Calculated properties

Compound, Symmetry, Method, Result
Li2InBr3, P-4m2, r2SCAN + SOC, valence-band spin splitting 37 meV; conduction-electron spin splitting 0.00 meV
Cs2NaAcI6, Fm-3m, r2SCAN + SOC, valence-band spin splitting 0.00 meV; linear-in-k valence-band spin-splitting parameter 0.00 eV Å; conduction-electron spin splitting 0.00 meV; conduction-band spin-splitting coefficient α 0.00 eV Å